First-principles data

r2SCAN gives In7ScO12 (C2/c, no. 15) a cell volume per atom of 13.0 Å3/atom.